DFT results

## LaY(BF4)6 (R-3)
r2SCAN results
ΔH_f: -3.38 eV atom⁻¹

## kotulskite (palladium monotelluride)
isotropic Eliashberg theory in PBEsol results
superconducting T_c within the isotropic approximation to Eliashberg theory: 3.0 K
experiment: superconducting temperature 3.85 K (B8_1)

## SnAl₂Ga₃KP₆ (0001) surface (#156)
r2SCAN results
remark: may be polar
surface energy σ: 0.62 J m-2

## GaTl₂Ge₂Si₂BO₁₂ (#82), temperature: 100
r2SCAN results
largest principal value of the r2SCAN BTE lattice thermal conductivity tensor at 100 K: 1.02 W/(m K)
isotopically pure average lattice thermal conductivity at 100 K (r2SCAN, BTE): 0.97 W/(m K)
relative weight of four-phonon processes in the scattering of heat-conducting phonons at 100 K (r2SCAN Boltzmann transport): 11.4 %
phonon MFP at 50% of cumulative κ_L at 100 K from the Boltzmann transport equation with r2SCAN: 56.4 nm
aa component of the lattice thermal conductivity tensor at 100 K (BTE with r2SCAN force constants): 1.02 W/(m K)
b-axis lattice thermal conductivity at 100 K from the Boltzmann transport equation with r2SCAN: 1.02 W/(m K)

## mercury technetium oxide HgTc₂O₈ (#147)
G0W0@r²SCAN, before the exciton results
calculated E_g (G0W0, no excitonic correction): 4.38 eV

## cesium indium arsenide Cs₃InAs₂ (#61)
HSE06 results
calculated energy gap: 1.28 eV

## HfO2 (P42/mnm), temperature: 300, grain: 20
Boltzmann equation in PET-MAD, on a structure that the potential relaxed and DFT didn't results
relative coherence contribution to the lattice thermal conductivity at 300 K (BTE, machine-learned potential): 0.97 %
four-phonon scattering fraction for heat-carrying phonons at 300 K (BTE, MLIP): 4.4 %
Λ_50 at 300 K (phonon BTE, MLIP): 41.4 nm
MLIP lattice thermal conductivity in the a direction at 300 K from the phonon BTE: 21.95 W/(m K)
κ_ph,b (300 K, MLIP + BTE): 21.95 W/(m K)
phonon thermal conductivity along the c axis at 300 K from the BTE with an ML potential: 31.19 W/(m K)
experiment: HfO2 (phase not stated): thermal conductivity 1.1 W/(m K) (298 K), thermal conductivity 1.14 W/(m K) (298 to 698 K)

## GeSi4O2S4 (I-4m2)
r2SCAN results
magnetic moment per atom: 0.00 μB per atom

## B₂S₃ (boron sulfide) (#44)
r2SCAN results
magnetic moment per atom: 0.00 μB per atom

## CsNbWO6 (Cc)
r2SCAN results
maximum thickness-mode coupling k_t² for longitudinal bulk acoustic waves: 31.8 %
d_33,max: 62.6 pC/N
highest longitudinal piezoelectric stress constant: 5.00 C m⁻²
maximum e31,f: 5.57 C m⁻²
maximum piezoelectric voltage constant g_33: 74.7 mV m/N
maximum energy harvesting figure of merit e31,f²/ε: 51.4 GPa

## Cs4Pt3S5 (R-3), (0001) surface
r2SCAN results
valence band maximum below the vacuum level: 2.95 eV

## Os2ZrSn (Fm-3m)
HSE06 results
calculated E_g^dir: 1.20 eV

## PtRuZrHfSb₂ (#25)
r2SCAN results
shear modulus of elasticity: 69 GPa
elastic modulus (E): 180 GPa

## aluminum hafnium niobium oxide AlHfNbO₆ (#102)
SCAN results
ΔH_f: -3.28 eV atom⁻¹

## Hf-Nb-Tc compound Hf₂Nb₉Tc (#123)
r2SCAN results
bulk modulus K: 166 GPa

## lead beryllium oxide PbBe₁₅O₁₆ (#143), temperature: 300
Boltzmann equation in r²SCAN results
average lattice thermal conductivity at 300 K (r2SCAN): 12.07 W/(m K)
minimum over directions of the lattice thermal conductivity κ_l at 300 K from r2SCAN Boltzmann transport: 5.17 W/(m K)
lattice thermal conductivity anisotropy ratio κ_max/κ_min at 300 K (BTE, r2SCAN): 3.01
average frequency-normalised phonon broadening at 300 K at the r2SCAN level: 0.9 %
off-diagonal share of the lattice thermal conductivity at 300 K from r2SCAN Boltzmann transport: 7.22 %